When substitutional Si on an In site near the amorphous HfO2/amorphous In2O3 interface (at a depth of 3.1 Å in amorphous In2O3 from interface 1) is calculated with hybrid DFT (HSE06) (remark: one site in one model; shallow levels aren't counted; includes a wider rearrangement of the stack), the stable charge with the Fermi level at the VBM of amorphous In2O3 is 3 e and the stable charge with the Fermi level at the CBM of amorphous In2O3 is 1 e.